First-principles data

r2SCAN run on trigonal NaLiZrF6 (P312) finished: one-third of the trace of the high-frequency dielectric tensor = 2.143, orientationally averaged refractive index in the long-wavelength limit = 1.464, birefringence n_∥ − n_⊥ relative to the optic axis = 0.009
PBEsol run on BeCdHgS3 (Cm) (remark: doubtful) finished: one-third of the trace of the high-frequency dielectric tensor = 7.130, average lattice thermal conductivity at 300 K = 3.163 W/m·K, κ_l,avg (300 K, no isotope scattering) = 3.189 W/m·K, orientationally averaged refractive index in the long-wavelength limit = 2.670
N12 run on rhombohedral Ba3Mg3SbAs2H3 (R3) finished: one-third of the trace of the high-frequency dielectric tensor = 9.293, orientationally averaged refractive index in the long-wavelength limit = 3.049, birefringence n_∥ − n_⊥ relative to the optic axis = -0.211
r²SCAN+D3(BJ) run on orthorhombic K2PdSe2 (Immm) finished: one-third of the trace of the high-frequency dielectric tensor = 5.877, orientationally averaged refractive index in the long-wavelength limit = 2.424
r²SCAN+D3(BJ)-ATM run on monoclinic Na2YSbTe4 (P2/m), on the lattice of Na2LaSbTe4 finished: one-third of the trace of the high-frequency dielectric tensor = 9.374, orientationally averaged refractive index in the long-wavelength limit = 3.062
PBEsol run on monoclinic K2MgZn2Se4 (C2/m) finished: one-third of the trace of the high-frequency dielectric tensor = 5.427, orientationally averaged refractive index in the long-wavelength limit = 2.329
PBEsol run on tetragonal ZnSe (P42/mnm) finished: one-third of the trace of the high-frequency dielectric tensor = 6.903, orientationally averaged refractive index in the long-wavelength limit = 2.627, birefringence n_∥ − n_⊥ relative to the optic axis = 0.007 [measured: ZnSe (F-43m): refractive index 2.42 (at 7000 nm); ZnSe (zincblende, F-43m): electronic permittivity 6.1]
r2SCAN run on tetragonal Ca4Sc2Ga4O13 (I-42m) finished: one-third of the trace of the high-frequency dielectric tensor = 2.921, orientationally averaged refractive index in the long-wavelength limit = 1.709, birefringence n_∥ − n_⊥ relative to the optic axis = -0.003
PBEsol run on monoclinic RbAlTe2 (C2/c) finished: one-third of the trace of the high-frequency dielectric tensor = 5.227, orientationally averaged refractive index in the long-wavelength limit = 2.286
PBEsol run on orthorhombic K2AgSb (Cmcm), -2.25% uniaxial strain along [100], other dimensions held (remark: doubtful) finished: one-third of the trace of the high-frequency dielectric tensor = 7.598, orientationally averaged refractive index in the long-wavelength limit = 2.756
PBEsol run on tetragonal RbCdF2Br (P4mm) finished: one-third of the trace of the high-frequency dielectric tensor = 2.699, orientationally averaged refractive index in the long-wavelength limit = 1.643, birefringence n_∥ − n_⊥ relative to the optic axis = 0.071
PBEsol run on tetragonal Li2InAlS4 (I-4) finished: one-third of the trace of the high-frequency dielectric tensor = 4.784, orientationally averaged refractive index in the long-wavelength limit = 2.187, birefringence n_∥ − n_⊥ relative to the optic axis = 0.059